According to DFT-PBEsol, Al3B2Sb5 (R3m) has a formation energy of 0.27 eV per atom.
According to Stillinger-Weber (force field), the cadmium zinc telluride Cd6ZnTe7 (R3m) has an incompressibility of 44 GPa.
According to DFT-r2SCAN, RbCsTe (P4/nmm) has a reciprocal of the direction-averaged inverse hole effective mass of 1.655 m0.
At the DFT-PBEsol level, the tin titanium fluoride SnTiF6 (Fm-3m) shows a second-order elastic constant C44 of 4.88 GPa and a Poisson's ratio (Voigt–Reuss–Hill average) of 0.367.
At the vdW-DF2 level, Au5SiSb (P4/mmm) shows a cell volume per atom of 22.0 A^3/atom.
According to PET-OMat-S (machine-learned potential), the La-Au compound LaAu4 (I4/mmm) has a lowest zone-center optical phonon frequency (negative if imaginary) of 20.60 1/cm.
According to r2SCAN+SOC, L10 NiFe (P4/mmm) (-3% uniaxial strain along [100]) has a near-Fermi-level density of states (DOS, window half-width ≈ 0.2 eV) of 0.590 states/eV per atom, a maximum atom-resolved spin moment of 2.887 μB and a largest absolute orbital contribution to an atom's magnetic moment of 0.045 μB. As measured, unstrained Fe0.5Ni0.5 (alloy, Fm-3m) has an ordered moment of 2.6 μB (for Fe, neutron diffraction and magnetometry).
At the DFT-HSE06 level, TiSi4C5 (Cm) shows a computed Eg of 0.00 eV.
According to DFT-PBEsol, the rubidium palladium cadmium chloride Rb2PdCd2Cl8 (C2/m) has a cell volume per atom of 26.1 A^3/atom.
At the DFT-PBEsol level, Al3N2P (P3m1) shows a Debye characteristic temperature from elastic data of 633.0 K.
According to DFT-HSE06, CdHfO3 (R-3) has a computed Eg^dir of 4.750 eV.
At the DFT-r2SCAN level, MgCu2SiS4 (I-42m) shows a static dielectric constant ε0 of 8.2.